Computed values

rev-vdW-DF2//r2SCAN+rVV10 run on clean Ru(0001), reaction AlMe3 → AlMe2* + Me* (AlMe3 = trimethylaluminium) at a full inhibitor layer of acetic acid (bound by AcOH → C2H3O2* + ½ H2; 7.6 per nm²), less one molecule per cell,, 1.57 nm² cell (remark: not checked against measurements) finished: reaction energy (from the separated reactants to the adsorbed products) = -1.33 eV
optB88-vdW//rev-vdW-DF2 run on reaction Mo(N(CH3)2)* + H* → Mo* + HN(CH3)2* on Mo(321) (remark: this method puts whole depositions too far uphill) finished: reaction energy (each species adsorbed separately) = 0.83 eV